Computed values

At the rev-vdW-DF2 level, a bilayer of α-In2Se3-type Ga2Te3 (fourfold side up) on α-In2Se3-type Ga2Te3 (fourfold side down) midway between AbBcA BaCcB and AbBcA CbAaC stacking (site letters run upward through the stack, cations lowercase and anions uppercase) (remark: not checked against measurements; rough, as the gap is nearly or fully closed; a layer's own planes slip at some shifts, so it may keep its form only by symmetry; sensitive to the choice of valence shells) shows an energy relative to AbBcA BaCcB stacking of 16.91 meV per unit cell and an interlayer spacing between the facing atomic planes of 3.211 Å.